Compound & Space group & System & Theory & Remark & Result \\
\hline
OH-terminated amorphous Al2O3 (7.2 OH nm⁻²) & - & reaction O-H* + SiH2Cl2 → O-SiH2Cl* + HCl, 1.11 nm² cell & ωB97M-V//r²SCAN+rVV10 & r2SCAN+rVV10 missed its lab check on barriers; includes a surface proton's move; one patch of a glass that a learned potential made; other bonds change too; the saddle covers only part of the step; the slab has a lower form & surface reaction barrier starting from the adsorbed state 0.18 eV \\
Mo(110) (clean surface) & - & reaction MoCl5 → MoCl4* + Cl* at a full inhibitor layer of diethyl sulfide (bound by Et2S → C2H5S* + C2H5*; 2.6 per nm²), less one molecule per cell,, 1.54 nm² cell & r²SCAN+rVV10 & an unconfirmed saddle; the inhibitors move aside, over an unknown barrier; the reference layer relaxed to a lower form & Bader net atomic charge of the reacting Cl at the saddle point -0.65 e \\
diamond cubic Si & Fd-3m & Ti migration by the interstitial mechanism, path: the lowest for long-range travel, charge +1 & r²SCAN & this method missed its lab check & minimum eigenvalue of ΔPij = Pij(saddle) − ⟨Pij(ground state)⟩, averaged over orientations, P being the elastic dipole tensor (positive for expansion) 0.7 eV; middle principal value of the elastic dipole difference between the transition state and the orientational average of the ground state, positive for expansion 6.0 eV; highest principal value of the activation elastic dipole tensor (saddle point minus orientation-averaged ground state, positive for expansion) 9.3 eV \\
the reaction CH2C(CH)O* → CH2C(C)O* + H* on Ru(10-11) & - & - & RPBE//rev-vdW-DF2 & not checked against measurements & surface reaction energy ΔE, each adsorbate in its own cell -0.38 eV \\